{"formula": "orthorhombic Ir3 Ta1 Ti2", "sg": "Pmma, no. 51", "xc": "r²SCAN", "(ρλ)_max (worst transport axis) [×10⁻¹⁶ Ω m²]": 14.8}
{"formula": "tetragonal Ga4 Ni1 Pd3 Sr2", "sg": "P4̄m2, no. 115", "xc": "r²SCAN", "(ρλ)_max (worst transport axis) [×10⁻¹⁶ Ω m²]": 27.1}
{"formula": "Ba3Pd2Zn4", "sg": "C2/m", "xc": "r²SCAN", "(ρλ)_max (worst transport axis) [×10⁻¹⁶ Ω m²]": 22.2}
{"formula": "orthorhombic Au8 Ga1 Mg2", "sg": "Immm, no. 71", "xc": "r²SCAN", "(ρλ)_max (worst transport axis) [×10⁻¹⁶ Ω m²]": 17.9}
{"formula": "PuNi3-type ThFe₃", "xc": "r²SCAN", "(ρλ)_max (worst transport axis) [×10⁻¹⁶ Ω m²]": 16.8, "spin polarisation of the current [%]": 16}
{"formula": "tetragonal Hf2 Pd9 Pt1", "sg": "P4/mmm, no. 123", "xc": "r²SCAN", "(ρλ)_max (worst transport axis) [×10⁻¹⁶ Ω m²]": 49.2}
{"formula": "tetragonal Au1 Pt5 Zn4", "sg": "P4/mmm, no. 123", "xc": "r²SCAN", "(ρλ)_max (worst transport axis) [×10⁻¹⁶ Ω m²]": 11.1}
{"formula": "orthorhombic Ni3 Pd3 Sn2", "sg": "Pmmm, no. 47", "xc": "r²SCAN", "(ρλ)_max (worst transport axis) [×10⁻¹⁶ Ω m²]": 45.8}